DFT results

- RuIr intermetallic [#164], (10$\bar{1}$0) face, 9.4 Å thick layer: DFT-PBEsol work function 5.26 eV
- Zr2NbIn [P4/mmm], (110) surface, 9.9 Å film: DFT-HSE06 work function 4.36 eV